Calculations on the band of the rock of CH3 bonded to Si and W (mixed with the rock of CH3 bonded to Si; the higher in wavenumber of 2 such; one mode per cell) at the reacting site after the step SiMe3(NMe2) → SiMe3* + NMe2* on clean W(110) surface (1.1 nm² cell) with DFT-PBEsol (remark: not checked against measurements; the product may have lower forms) yield an infrared intensity (per cell, field normal to the surface) of 20 km/mol.